Calculations on wolframite nickel tungstate with DFT (r2SCAN) yield a me* of 1.02 m₀.

With DFT (r2SCAN), we obtain for KGe2Br5 (I4/mcm) (on the lattice of KSn2Br5) (remark: doubtful) a me* of 0.38 m₀.

With DFT-PBEsol, we obtain for monoclinic AlLaSi2O7 (C2) a me* of 0.48 m₀.

Calculations on monoclinic AsPS3 (C2/m) with PBE+D3(BJ) yield a me* of 0.19 m₀.

Calculations on orthorhombic Ti2PbSrO6 (Pmm2) with PBE+U (remark: doubtful) yield a me* of 0.73 m₀.

Calculations on ZrTiO4 (I-4m2) with r2SCAN+rVV10 yield a me* of 0.80 m₀.

With WC, we obtain for wurtzite magnesium oxide a me* of 0.34 m₀.

Calculations on trigonal Al3In3PAs5 (P3m1) with DFT-PBE yield a me* of 0.05 m₀.

Calculations on trigonal ZrSiC2 (P3m1) with DFT-PBE (remark: doubtful) yield a me* of 0.79 m₀.

With rSCAN, we obtain for tetragonal SnHfSi2O8 (I-4m2) a me* of 0.45 m₀.

With TPSS, we obtain for γ-MgH2 (Pbcn) (+2% biaxial strain in the (001) plane, other dimensions held) a me* of 0.43 m₀.

With DFT (r2SCAN), we obtain for monoclinic AlGaInN3 (Cc) a me* of 0.20 m₀.

Calculations on trigonal Al4Te2SeS (P3m1) with PBE+D3(BJ) yield a me* of 0.44 m₀.

With DFT-PBE, we obtain for Pb3CdSe2Te2 (R3m) (+2.25% shear strain between [11-20] and [1-100]) (remark: doubtful) a me* of 0.18 m₀.

With LAK, we obtain for cubic AlSc3N4 (P-43m) a me* of 0.48 m₀.

With DFT-PBEsol, we obtain for monoclinic CdPb5Te6 (C2/m) (+2% axial strain in the [100] direction) (remark: doubtful: the gap is so narrow that the bands may be inverted) a me* of 0.17 m₀.

Calculations on cotunnite strontium fluoride with DFT-PBEsol yield a me* of 0.48 m₀.

Calculations on KInSe2 (I-42d) with DFT-PBE yield a me* of 0.28 m₀.

With DFT-PBEsol, we obtain for La2Zr2O7 (Fd-3m) (+1% uniaxial strain along [111]) a me* of 0.97 m₀.

Calculations on tetragonal Zr2PbSrO6 (P4/mmm) with SCAN (remark: doubtful) yield a me* of 0.82 m₀.

Calculations on orthorhombic NbPb2LaO6 (Pmm2) with DFT-PBEsol yield a me* of 0.40 m₀.

Calculations on alpha-TeVO4 (P2_1/c) with DFT-PBE yield a me* of 2.45 m₀.

With DFT-PBEsol, we obtain for rhombohedral Cu3ScS3 (R-3) a me* of 0.83 m₀.

Calculations on SrPbF4 (R-3m) with DFT-PBE yield a me* of 0.62 m₀.

Calculations on rhombohedral SnZn2SiO6 (R3) (+2.4% (0001) biaxial strain) with LDA (VWN) yield a me* of 0.24 m₀.

Calculations on rhombohedral GeSi5N8 (R-3m) (P = 9 GPa) with AM05 yield a me* of 0.33 m₀.

Calculations on Sr4ZrTi3O12 (Pmmm) (+1% biaxial strain in the (010) plane) with DFT (r2SCAN) yield a me* of 0.68 m₀.

With GLLB-SC, we obtain for tetragonal calcium selenogallate (I-4) a me* of 0.29 m₀.

Calculations on monoclinic silica (Cc) (-4.5% axial strain in the [100] direction) with PBE+D3 yield a me* of 0.76 m₀. Experimentally, SiO2 (amorphous) has an electron mass of 0.5 m_e (film, tunnelling effective mass, thermally grown thin oxide, Fowler-Nordheim tunnelling).

Calculations on cubic perovskite strontium titanate ((111) in-plane biaxial strain of -4.5%, no out-of-plane cell relaxation) with GLLB-SC yield a me* of 0.66 m₀. Experiment gives SrTiO3 (Pm-3m) an electron mass of 1.3 m_e (density-of-states, degenerate n-type, Schottky barrier tunnelling).

Calculations on trigonal ScGe2SbTe5 (P3m1) with DFT (LDA) (remark: doubtful: the k-points may have missed a band edge, or a crossing of bands) yield a me* of 0.59 m₀.

Calculations on trigonal GaBPSb (P3m1) with PBEsol+D3(BJ) (remark: doubtful) yield a me* of 0.37 m₀.